DFT results

Compound  Symmetry  Case  Functional  Result  experimental value
NiAs-type molybdenum mononitride  P6_3/mmc  -  PBE  length of lattice vector a 2.858 Å; lattice parameter c 5.678 Å; mass density 9.089 g cm⁻³; average distance from each atom to its closest neighbor 2.177 Å; shortest Mo–neighbor distance in the first coordination shell 2.177 Å; longest Mo bond length in the first coordination shell 2.177 Å  MoN (hexagonal): density 9.18 g/cm³ (theoretical density)
HfSn4S8Se2  P3m1  -  PBE+D3(BJ)  length of lattice vector a 3.687 Å; lattice parameter c 29.26 Å; mass density 5.148 g cm⁻³; average distance from each atom to its closest neighbor 2.595 Å  -
Bi7Sb  R3m  -1% uniaxial strain along [0001]  PBE  length of lattice vector a 9.136 Å; lattice parameter c 12.02 Å; mass density 9.085 g cm⁻³; average distance from each atom to its closest neighbor 3.066 Å; shortest Bi–neighbor distance in the first coordination shell 3.031 Å; longest Bi bond length in the first coordination shell 3.104 Å  -
ordered Ga0.75Al0.25N  P-43m  +0.5% [111] uniaxial strain  PBE  length of lattice vector a 4.517 Å; mass density 5.266 g cm⁻³; average distance from each atom to its closest neighbor 1.932 Å; shortest N–neighbor distance in the first coordination shell 1.909 Å; longest N bond length in the first coordination shell 1.975 Å; mean lateral strain ε_lat -0.082 %  -